{"compound": "clean (010)-oriented NiSi surface (Pnma convention, b shorter than a and c)", "system": "O atom (bonded to C, and to Si of the surface; O-C 1.36 Å, O-surface Si 1.71 Å) of intact adsorbed Mo(CO)6, adsorption density 0.89 nm⁻²", "method": "r2SCAN ΔSCF on r2SCAN+rVV10 geometries", "remark": "not checked against measurements; the thin slab distorts; the surface is metastable, as it has a lower form; at best metastable, as a reacted form is lower; a bond of the surface opens", "core-level O 1s binding-energy shift (relative to O bonded to C in gaseous hexacarbonylmolybdenum, after adding the adsorbate-free surface's work function) [eV]": -3.66, "initial-state part of the O 1s shift (relative to O bonded to C in gaseous hexacarbonylmolybdenum, after adding the adsorbate-free surface's work function) [eV]": -1.20, "final-state (screening) part of the O 1s shift (relative to O bonded to C in gaseous hexacarbonylmolybdenum, after adding the adsorbate-free surface's work function) [eV]": -2.46}
{"compound": "amorphous Si3N4 with 4.3 F and 4.3 NH per nm²", "system": "O atom (in OH; bonded to H, and to Si of the surface; accepting an H bond from N) of reacted H2O (split into OH (on Si) and H (on N)), adsorption density 0.86 nm⁻²", "method": "r2SCAN ΔSCF on r2SCAN+rVV10 geometries", "remark": "not checked against measurements; one small patch, and a learned potential made the glass; the surface is metastable, as it has a lower form; other products may be lower", "core-level O 1s binding-energy shift (relative to O bonded to 2 H in gaseous H2O) [eV]": -1.26, "initial-state part of the O 1s shift (relative to O bonded to 2 H in gaseous H2O) [eV]": 1.02, "final-state (screening) part of the O 1s shift (relative to O bonded to 2 H in gaseous H2O) [eV]": -2.28}
{"compound": "Mo(110) with half a monolayer of O adsorbed at three-fold hollows in a (2×1) pattern", "system": "O atom (bonded to C, and to 2 Mo of the surface) of intact adsorbed tBuCOOH, adsorption density 0.89 nm⁻²", "method": "PBEsol ΔSCF on r2SCAN+rVV10 geometries", "remark": "not checked against measurements", "core-level O 1s binding-energy shift (relative to O bonded to C in gaseous tBuCOOH, after adding the adsorbate-free surface's work function) [eV]": -0.05}
{"compound": "monoclinic HfO2", "space_group": "P21/c", "system": "Sn on Hf's site next to interstitial H, charge -1, atom: O with 2 Hf at 2.04 to 2.08 Å and 1 Sn at 2.15 Å, 2.1 Å from the defect", "method": "PBEsol ΔSCF on r2SCAN geometries", "remark": "such values missed their lab check", "core-level O 1s binding-energy shift (relative to the same site in the perfect crystal) [eV]": -0.42, "core-level O 1s binding-energy shift (relative to the mean over O's sites in the perfect crystal) [eV]": -0.65}
{"compound": "IGZO", "space_group": "P2/m, No. 10", "system": "substitutional Ta impurity at the Ga site (TaGa), Ga and Zn ordered in rows, charge +2, atom: O with 1 Ta at 1.85 Å and 2 Zn at 2.03 Å, 1.9 Å from the defect", "method": "HSE06 ΔSCF on r2SCAN geometries", "remark": "such values missed their lab check", "core-level O 1s binding-energy shift (relative to the same site in the perfect crystal) [eV]": 1.49, "core-level O 1s binding-energy shift (relative to the mean over O's sites in the perfect crystal) [eV]": 1.55}
{"compound": "structural model 2 of SiO₂ on (001)-oriented Si", "system": "O atom (bonded to 2 Si at 1.61 to 1.64 Å with an angle of 148°; 2.6 Å from the defect's centre; 0.4 Å into the amorphous SiO2 from the interface) at interstitial H (charge +1; 0.2 Å into the Si from the interface) in a stack", "method": "r2SCAN ΔSCF on HSE06 geometries", "remark": "atoms' shifts narrowly missed their lab check; one small model of the interface; includes a wider rearrangement of the stack; atoms move off their sites", "core-level O 1s binding-energy shift (relative to the same atom without the defect) [eV]": 0.99}
{"compound": "ordered Hf₀.₅Zr₀.₅O₂", "space_group": "Pc, No. 7", "system": "H interstitial (Hᵢ), polar orthorhombic phase, Hf and Zr in alternate (001) planes, charge -1, atom: O with 2 Hf at 2.07 to 2.26 Å, 2 Zr at 2.13 to 2.49 Å and 2 O at 2.52 Å, 2.1 Å from the defect", "method": "r2SCAN ΔSCF", "remark": "such values missed their lab check", "core-level O 1s binding-energy shift (relative to the same site in the perfect crystal) [eV]": -0.19, "core-level O 1s binding-energy shift (relative to the mean over O's sites in the perfect crystal) [eV]": -0.41, "initial-state part of the O 1s shift (relative to the same site in the perfect crystal) [eV]": -0.09, "final-state (screening) part of the O 1s shift (relative to the same site in the perfect crystal) [eV]": -0.10}
{"compound": "pristine CoSi₂(111) terminated by a complete Si–Co–Si triple layer", "system": "O atom (bonded to C; one of 3 alike) of intact adsorbed Co(CO)3(NO), adsorption density 0.91 nm⁻²", "method": "RPBE ΔSCF on r2SCAN+rVV10 geometries", "remark": "not checked against measurements; at best metastable, as a reacted form is lower", "core-level O 1s binding-energy shift (relative to O bonded to C in gaseous Co(CO)3(NO), after adding the adsorbate-free surface's work function) [eV]": -2.01}